Computed values

Compound & Symmetry & System & Theory & Remark & Result \\
\hline
scandium platinum boride (Sc$_2$Pt$_6$B) & Fm$\bar{3}$m, #225 & - & SevenNet-0 (machine-learned potential) & - & cell volume per atom 15.5 A^3/atom \\
Fe6Pd5Ni & Immm & - & EAM (force field) & - & bulk modulus B$_0$ 164 GPa \\
VWNb2S8 & Pmm2, orthorhombic & - & HSE06+D3(BJ) & doubtful & spin polarisation in the vicinity of the Fermi level -17.56 % \\
intermetallic CoNi$_2$ & Cmcm, #63 & - & PBEsol & - & aggregate compressional wave velocity V$_P$ 6.455 km/s; polycrystalline shear wave velocity 3.549 km/s; Debye temperature from elastic constants 539.6 K \\
intermetallic RuPtAl$_2$ & Fmm2, #42 & - & r2SCAN+rVV10 & - & calculated band gap 0.00 eV \\
francium bismuth antimonide (Fr$_9$Bi$_2$Sb) & Immm, #71 & -1.5% equibiaxial strain in (010) & r2SCAN & - & cell volume per atom 54.1 A^3/atom \\
ordered W0.5Mo0.5PSb & Cm & biaxial ε∥ = +2.4%, (001) plane & r2SCAN & - & calculated band gap 0.00 eV \\
intermetallic La$_3$Tl$_4$Sn$_2$ & C2/m, #12 & - & PET-OMat-S (machine-learned potential) & - & VRH shear modulus G 23.83 GPa; E$_{VRH}$ 61.16 GPa; ν$_H$ 0.283; aggregate compressional wave velocity V$_P$ 3.011 km/s; polycrystalline shear wave velocity 1.656 km/s; Debye temperature from elastic constants 174.5 K \\
intermetallic BaYZn$_2$Ga$_2$ & P$\bar{3}$m1, #164 & - & SevenNet-l3i5 (machine-learned potential) & - & VRH shear modulus G 16.21 GPa; E$_{VRH}$ 43.31 GPa; elastic stiffness c11 85.93 GPa; elastic stiffness c12 34.09 GPa; elastic stiffness c13 32.82 GPa; elastic stiffness c33 45.57 GPa \\
TiCrMo$_2$C$_2$N$_2$ & P$\bar{3}$m1, #164 & - & r2SCAN & - & formation energy from the elements -0.42 eV per atom \\
Zr8OsRu & P-1 & +0.8% uniaxial strain along [001] & HISS & - & calculated band gap 0.00 eV \\
intermetallic TiRuAl$_5$ & P4/mmm, #123 & -3% equibiaxial strain in (001) & r2SCAN & - & out-of-plane strain ε$_⊥$ for the (001) orientation 2.227 % \\
potassium strontium mercury antimonide (KSrHgSb) & P$\bar{4}$3m, #215 & - & TASK & doubtful & conduction-band effective mass 1.03 m₀ \\
intermetallic HfZr$_2$In & P4/mmm, #123 & - & SCAN & - & DOS within ~0.2 eV of E$_F$ 0.771 states/eV per atom \\
C$_{18}$H$_{12}$N$_2$S$_2$ & P$\bar{1}$, #2 & - & HSE06+D3(BJ) & - & cell volume per atom 10.5 A^3/atom \\
vanadium molybdenum silicide (V$_5$MoSi$_2$) & P$\bar{4}$m2, #115 & - & mBEEF & - & spectral reflectance at 589 nm 59.82 %; n(589 nm) 4.168; imaginary part of the refractive index at 589 nm 3.845; n(193 nm) 1.655; imaginary part of the refractive index at 193 nm 2.345 \\